First-principles data

Task: estimate the r2SCAN result for Ni3Si/Si(001), with segregated Ga.
Answer: interface energy 0.76 J/m²

Q: What does r2SCAN give for W2B/CdSe(0001)?
A: The interface energy is 1.83 J/m².

Task: estimate the r2SCAN result for LaIr5/N-terminated diamond(001).
Answer: interface energy 4.03 J/m²

Task: estimate the r2SCAN result for Zr2Ga/CdS(000-1).
Answer: interface energy -1.06 J/m²

Q: What does r2SCAN give for Hf/c-BN(110)?
A: The interface energy is -0.02 J/m².

Q: What does r2SCAN give for Ta2AlC on c-BN(001)?
A: The interface energy is 3.54 J/m².

Task: estimate the r2SCAN result for RhGe on AlGaN2(10-10).
Answer: interface energy 2.19 J/m²

Q: What does r2SCAN give for GdSi2/InGaP2(001)?
A: The interface energy is -0.47 J/m².

Q: What does r2SCAN give for Zr3Ir on AlGaN2(10-10)?
A: The interface energy is -0.32 J/m².

Task: estimate the r2SCAN result for VNi2Ga/diamond(001).
Answer: interface energy 4.30 J/m²

Q: What does r2SCAN give for NbSi2 on 4H-SiC(0001)?
A: The interface energy is 2.56 J/m².

Q: What does r2SCAN give for TiSi/Si(111), with segregated O?
A: The interface energy is 0.36 J/m².